MgGeF$_6$ (P-31c, no. 163), at the lattice parameters of MgTiF$_6$ by LDA -> computed band gap 5.56 eV
FeCo$_3$Si$_2$ (C2/m, no. 12), C2/m-ordered, unlike-pair fraction 47% by HSE -> computed band gap 0.00 eV
GaBN$_2$ (P-6m2, no. 187) by QSGW -> computed band gap 4.12 eV
RhPt$_7$ (Fm-3m, no. 225) by r²SCAN -> computed band gap 0.00 eV
MnHg3Se4 (P-43m), spins ferromagnetic by GGA-PBEsol -> computed band gap 0.00 eV
BaPbTi$_2$O$_6$ (Amm2, no. 38), +0.8% [010] uniaxial strain by WC -> computed band gap 2.33 eV
ZrTiGeSi$_3$ (C2, no. 5), uniaxial [001] strain of +3.6%, laterally clamped by revTPSS -> computed band gap 0.00 eV
Ga$_2$Se$_2$Te (I4$_1$md, no. 109), (001) in-plane biaxial strain of +1.5% by r²SCAN -> computed band gap 2.12 eV
EuGe2-type BaSi$_2$, ε$_{biax}$ = +1.5% in the (11-20) plane, all other strains zero by N12-SX -> computed band gap 0.00 eV; vs lab value: unstrained BaSi2 (orthorhombic, BaSi2 type, Pnma): band gap = 1.3 eV (300 K, indirect; one of two listed values)
TiRuBr6 (P-31m), -0.5% biaxial strain in the (0001) plane by LDA -> computed band gap 0.58 eV
spinel ZnGa2O4 (Fd-3m), +1.6% uniaxial strain along [001] by HSE -> computed band gap 4.29 eV
TaMnRh$_6$ (P4/mmm, no. 123) by PBEsol+DMFT -> computed band gap 0.00 eV
ZnCdH4F8 (F222) by r²SCAN -> computed band gap 5.69 eV
KScIn$_2$Br$_6$ (R3, no. 146), R3-ordered, unlike-pair fraction 60% by r²SCAN (remark: doubtful: a label or description may not fit the structure that was computed) -> computed band gap 2.48 eV
zinc-blende InP (F-43m) by HSE -> computed band gap 1.40 eV; vs lab value: band gap = 1.34 eV (zinc blende, 300 K)
Al$_4$B$_3$P$_3$As$_4$ (R3m, no. 160), +0.75% [0001] uniaxial strain by HSE -> computed band gap 1.16 eV